Fe3Rb5O6 in I-42d was studied in r2SCAN+U, where its VBM offset between the two spin channels equals 0.03 eV and its E_CBM(opposite spin) − E_CBM equals 0.45 eV.
Within r2SCAN+U+rVV10, Mn5NaCl12 in C2/m is found to have a VBM offset between the two spin channels of 1.03 eV and an E_CBM(opposite spin) − E_CBM of 3.50 eV.
Li4RhZrO6 in C2 was studied in r²SCAN, where its VBM offset between the two spin channels equals 0.21 eV and its E_CBM(opposite spin) − E_CBM equals 2.05 eV.
Within r2SCAN+U+rVV10, NiBiRbCl6 in P312 is found to have a VBM offset between the two spin channels of 0.06 eV and an E_CBM(opposite spin) − E_CBM of 1.02 eV.
Within r2SCAN+rVV10, Cs2AgU2S6 in C2/m is found to have a VBM offset between the two spin channels of 1.11 eV and an E_CBM(opposite spin) − E_CBM of 0.95 eV.
Within r2SCAN+U, RbK2NpCl6 in P21/c is found to have a VBM offset between the two spin channels of 2.38 eV and an E_CBM(opposite spin) − E_CBM of 0.74 eV.
Within r²SCAN, ytterbium orthoaluminate perovskite is found to have a VBM offset between the two spin channels of 0.37 eV and an E_CBM(opposite spin) − E_CBM of 5.69 eV.
barium hexafluoroiridate(IV) (BaIrF6) in R-3 was studied in r²SCAN, where its VBM offset between the two spin channels equals 0.26 eV and its E_CBM(opposite spin) − E_CBM equals 2.55 eV.
spinel Cr4InAgS8 was studied in r²SCAN, where its VBM offset between the two spin channels equals 0.04 eV and its E_CBM(opposite spin) − E_CBM equals 0.59 eV.
Within r2SCAN+U, Np2BrCl5 in Pm is found to have a VBM offset between the two spin channels of 1.38 eV and an E_CBM(opposite spin) − E_CBM of 0.74 eV.
C9H14EuN3O10S3 in P-1 was studied in r2SCAN+rVV10, where its VBM offset between the two spin channels equals 0.01 eV and its E_CBM(opposite spin) − E_CBM equals 3.35 eV.
Within r2SCAN+U, NpRb2Cl6 in Fm-3m is found to have a VBM offset between the two spin channels of 0.68 eV and an E_CBM(opposite spin) − E_CBM of 0.67 eV.
CeCs4F7 in C2/m was studied in r2SCAN+U, where its VBM offset between the two spin channels equals 3.50 eV and its E_CBM(opposite spin) − E_CBM equals 0.01 eV.
PuLaCaN3 in P21/m was studied in r²SCAN, where its VBM offset between the two spin channels equals 0.96 eV and its E_CBM(opposite spin) − E_CBM equals 0.25 eV.
Fe4Cs7S8 in Cc was studied in r2SCAN+rVV10, where its VBM offset between the two spin channels equals 0.19 eV and its E_CBM(opposite spin) − E_CBM equals 0.51 eV.
V3Nb2Fe3Li4O16 in P1 was studied in r2SCAN+U, where its VBM offset between the two spin channels equals 0.02 eV and its E_CBM(opposite spin) − E_CBM equals 0.21 eV.
MnTa3(PO4)6 in P1 was studied in r2SCAN+U, where its VBM offset between the two spin channels equals 1.08 eV and its E_CBM(opposite spin) − E_CBM equals 1.74 eV.
MnH2F6 in C2/c was studied in r2SCAN+U+rVV10, where its VBM offset between the two spin channels equals 0.33 eV and its E_CBM(opposite spin) − E_CBM equals 1.07 eV.
NiBiSr2O6 in I4/m was studied in r2SCAN+U, where its VBM offset between the two spin channels equals 0.64 eV and its E_CBM(opposite spin) − E_CBM equals 0.66 eV.